Q: What does detailed balance with unit sticking on rev-vdW-DF2 give for CH₃Cl adsorbate on PtSi(011) with Si termination, indexed with axes b < a < c (remark: this method missed its lab check on binding energies)?
A: The log10(k_des/s⁻¹) at 200 °C is 11.6, the log10(k_des/s⁻¹) at 300 °C is 12.0 and the log10(k_des/s⁻¹) at 400 °C is 12.3.

Q: What does rev-vdW-DF2 give for BHOC(CF₃)(CHC(CF₃)(O))* → BOC(CF₃)(CHC(CF₃)(O))* + H* on Cu(111) (remark: this method missed its lab check)?
A: The E_TS − E_IS, with the adsorbed reactant as initial state is 0.54 eV.

Q: What does r2SCAN+rVV10 give for the reaction [C4H9S]* + Zr(NMe2)4 → NMe2* + [C4H9S]Zr(NMe2)3 (Zr(NMe2)4 = tetrakis(dimethylamido)zirconium) at a full inhibitor layer of butanethiol (bound by BuSH → C4H9S* + ½ H2; 5.6 per nm²), less one molecule per cell, on bare (100) face of TiN (lateral cell area: 1.78 nm²) (remark: not checked against measurements; other bonds change too; the reference layer relaxed to a lower form)?
A: The reaction energy before product desorption, relative to the separated reactants is 1.18 eV and the ΔE_rxn (separated reactants → separated products) is 1.29 eV.

Q: What does B2GP-PLYP-D3(BJ)//ωB97X-D3(BJ) give for the gas-phase ion-pair formation e⁻ + SiI(OMe)2 → SiI(OMe)⁻ + OCH3⁺ (rearranged) + e⁻ (remark: not checked against measurements)?
A: The 0 K thermochemical threshold energy is 9.38 eV.

Q: What does HSE06 ΔSCF on r2SCAN geometries give for an In atom (neighbours O at 2.18, 2.19, 2.21, 2.23 and 2.34 Å; H at 1.86 Å; nearest metal Zn at 3.02 Å; 1.86 Å from the defect) at interstitial H (charge -1; as H on metal; nearest metals In at 1.9 Å, In at 2.1 Å, In at 2.9 Å, In at 3.2 Å and In at 3.7 Å) in amorphous phase of In-Ga-Zn-O with 3:1:1 cation stoichiometry (remark: not checked against measurements; a learned potential made the glass; usually not the lowest form at this charge; includes a lasting rearrangement of the glass; without the cell's charged background, about 0.2 eV higher per unit of positive charge)?
A: The In 3d core-level binding energy shift relative to the In average in the defect-free film is -0.05 eV.

Q: What does HSE06+rVV10 on r2SCAN+rVV10 geometries give for one V atom on free-standing monolayer h-BN with a 21.8° tilt boundary of pentagons and heptagons, with B-B bonds (remark: the same calculation in r2SCAN+rVV10 missed its lab check)?
A: The −ΔE_ads at the most stable site, relative to the free atom is 1.05 eV, the energy at the penetration transition state, referenced to the free atom is 1.51 eV, the energy of the lowest-energy site referenced to the adatom on the pristine sheet is -0.50 eV and the energy difference between the penetration transition state and an adatom on the pristine sheet, positive if the transition state is higher is 2.06 eV.

Q: What does r²SCAN give for amorphous ZnSnO₃ with one added Na atom (q = +1 e, averaged over the simulation cells) (remark: not checked against measurements; a learned potential made the glass)?
A: The E_m (10 Å, from lowest-energy site) is 1.95 eV.

Q: What does HSE give for (Sc, Nb) co-doped monoclinic HfO₂ (P21/c) with 6.25% Sc and 6.25% Nb on the cation sites (cell and ions relaxed to zero stress, single Hf₂₈Sc₂Nb₂O₆₄ SQS cell) (remark: not checked against measurements)?
A: The shortest edge length of the pseudo-cubic unit cell is 5.113 Å, the pseudocubic lattice parameter b_pc, with a_pc ≤ b_pc ≤ c_pc is 5.162 Å and the largest of the three pseudocubic cell lengths is 5.292 Å.

Q: What does r2SCAN+rVV10 give for Pca2₁ HfO₂ with 12.5% Sn on the cation sites (zero external stress, single Hf₂₈Sn₄O₆₄ SQS cell, concerted ferroelectric switching via tetragonal geometry) (remark: the tetragonal structure is no minimum here, so the path may pass by others)?
A: The mean anion displacement relative to the cations is 0.549 Å and the mean effective charge of an anion over its switching displacement is -1.92 e.

Q: What does rev-vdW-DF2//r2SCAN+rVV10 give for the reaction O-H* + AlMe2(OiPr) → O-AlMe2* + iPrOH (AlMe2(OiPr) = isopropoxodimethylaluminium) at a full inhibitor layer of acetylacetone (enol) (bound by Hacac + OH* → C5H7O2* + H2O; 3.6 per nm²), less one molecule per cell, on a-Al₂O₃ (7.2 OH/nm²) (lateral cell area: 1.11 nm²) (remark: not checked against measurements; one patch of a glass that a learned potential made; the slab has a lower form)?
A: The ΔE_rxn (separated reactants → separated products) is -0.73 eV.

Q: What does ωB97M-V/SMD//B3LYP-D4 with no outer waters give for [HfCl(OH)₅]2- in aqueous media (octahedral coordination, spin singlet)?
A: The IAO charge on Hf is 1.57 e, the IAO-derived charge of ligand Cl is -0.69 e, the average OH ligand charge (IAO) is -0.58 e and the most positive IAO partial charge among the hydrogen atoms is 0.381 e.

Task: estimate the ωB97X-D3(BJ) result for gaseous Y(NH2) (name: amidoyttrium).
Answer: charge on the Y atom from Hirshfeld population analysis (HPA) 0.25 e and Hirshfeld fragment charge of the amide (NH2) ligand -0.25 e

Task: estimate the PBEsol ΔSCF on r2SCAN+rVV10 geometries result for a surface Si atom (bonded to 2 Si, and to O and Mo of the adsorbate; 0.1 Å above the adsorbate-free surface's top heavy atom) beside reacted MoO2Cl2 (split into Cl2HMoO (with H from the slab, on Si) and O (on Si)) on Si(100)-(2×1), with one H on each dimer atom (coverage 0.85 per nm²) (remark: its lab check passed, but had no case like this; other products may be lower).
Answer: Si 2p3/2 core ionization energy (relative to the vacuum level of the surface with no adsorbate, calibrated using one experimental peak) 104.98 eV and ΔBE(Si 2p3/2) vs. the substrate peak 0.99 eV

Task: estimate the scalar-relativistic r2SCAN result for an isolated pair of neutral Mg atoms (lowest electronic state found).
Answer: energy of the HOMO with the atoms 0.35 Å apart -8.25 eV, energy of the HOMO with the atoms 0.4 Å apart -7.54 eV, energy of the HOMO with the atoms 0.45 Å apart -6.96 eV, energy of the HOMO with the atoms 0.5 Å apart -6.50 eV, energy of the HOMO with the atoms 0.6 Å apart -5.49 eV and energy of the HOMO with the atoms 0.7 Å apart -4.45 eV

Task: estimate the LAK on r2SCAN geometries result for an O atom (bonded to 1 In, 1 Ga and 2 Zn; 3.80 Å from the defect) at an O vacancy holding one H (charge -1; as H on metal; the missing O was bonded to 1 Ga and 2 Zn; nearest metals Ga at 1.5 Å, Zn at 1.7 Å, Zn at 1.8 Å, Zn at 2.7 Å and Ga at 3.3 Å) in amorphous In-Ga-Zn oxide (In:Ga:Zn = 1:3:6) (remark: such values missed their lab check; a learned potential made the glass; metals trap two of the electrons, and in HSE06 such forms are almost never as stable as charge +1; the sign means little, as η is near 1).
Answer: electric quadrupole coupling constant C_Q of the O-17 nucleus 2.65 MHz

Task: estimate the RPBE//rev-vdW-DF2 result for the surface reaction CHOH* → HCO* + H* on the Al-terminated γ-TiAl(110) surface.
Answer: E_TS − E_IS, with the adsorbed reactant as initial state 0.50 eV

Q: What does LAK on r2SCAN geometries give for an O atom (bonded to 2 In and 2 Zn; 3.40 Å from the defect) at interstitial H (charge +1; as a hydroxyl; nearest metals Zn at 2.5 Å, In at 2.5 Å, Ga at 2.6 Å, Zn at 2.7 Å and Zn at 3.0 Å) in amorphous phase of In-Ga-Zn-O with 5:1:6 cation stoichiometry (remark: such values missed their lab check; a learned potential made the glass; includes a lasting rearrangement of the glass)?
A: The electric quadrupole coupling constant C_Q of the O-17 nucleus is -1.45 MHz.

Task: estimate the r2SCAN with HSE06 band edges result for substitutional Ir in alpha-germanium (Δμ_i = 0 for all elements, relative to the elemental phases) (remark: an unsure finite-size correction; not checked against measurements).
Answer: formation energy with the Fermi level at midgap 0.83 eV and thermodynamically stable charge state at E_F = E_VBM + E_g/2 0.00 e

Q: What does r2SCAN ΔSCF on r2SCAN+rVV10 geometries give for an O atom (in C2H6InO3; bonded to O and In; accepting an H bond from O) of the adsorbed product of the step O-InMe2* + O3 → O-InMe(OOOMe)* (earlier: InMe3 binds at O-H and loses Me as CH4) on (101) surface of α-cristobalite SiO₂ with a single-silanol density of 4.9 nm⁻² (adsorption density 0.61 nm⁻²) (remark: not checked against measurements; the product may have lower forms)?
A: The chemical shift ΔE_b of the oxygen 1s binding energy relative to oxygen bonded to oxygen in O₃ vapour is -3.83 eV, the O 1s BE shift due to initial-state effects (reference: O attached to one O in an isolated O₃ molecule) is -1.95 eV and the O 1s final-state shift with respect to O bound to O in gas-phase O₃ is -1.88 eV.

Task: estimate the B2GP-PLYP-D3(BJ)//ωB97X-D3(BJ) result for the gas-phase ion-pair formation e⁻ + AsH2(NEt2) → AsH2⁻ + NEt2⁺ (rearranged) + e⁻ (remark: not checked against measurements).
Answer: 0 K thermochemical threshold energy 6.16 eV

Task: estimate the spin-polarized r2SCAN+rVV10 on geometries relaxed without spin result for a shorted capacitor of polar (Pca21) Hf0.5Zr0.5O2 (001) between Ti-ended TiN(111) electrodes (8 cation planes thick, ordered alloy, rock-salt TiN strained to fit the film, abrupt single-domain model, polarization counted from cubic fluorite, with 1/2 F added for each outermost cation at its top interface, polarized away from the top interface) (remark: not checked against measurements; the reference film became distorted at an interface; includes any change in the interface's reconstruction).
Answer: energy change from the stoichiometric interface (relative to F2 at 0 K, uncorrected) -4.83 eV per F added

Q: What does r2SCAN+rVV10 give for wurtzite AlN co-doped with Mg (16.7% of cation sites) and Ti (16.7% of cation sites) ((0001) film, biaxial strain ε = -3%, one quasi-random cation arrangement in an Al₃₂Mg₈Ti₈N₄₈ cell)?
A: The average Z*_Born(N) for directions perpendicular to c is -2.64 e and the mean Z*_zz of N (z ∥ c) is -2.77 e.

Task: estimate the DD-PBE0 on HSE06 geometries result for a Si vacancy defect in hafnium orthosilicate (space group I4₁/amd) (charge -1, spin 1/2, about C1 symmetry, nucleus: Hf with 8 O at 2.08 to 2.26 Å, 3.08 Å from the atom with the most spin) (remark: the isotropic part lacks core polarization).
Answer: ¹⁷⁷Hf Fermi contact hyperfine interaction -4.61 MHz and ¹⁷⁷Hf dipolar HFC A_dip (A∥ = A_iso + 2A_dip) 0.53 MHz

Task: estimate the r2SCAN+rVV10//rev-vdW-DF2 result for Rh(CH2CHCH2) adsorbed on Al/Rh-terminated RhAl(110) (remark: the same calculation in rev-vdW-DF2 missed its lab check).
Answer: E_form (ref. Rh(s), CH₄(g), H₂(g)) 3.15 eV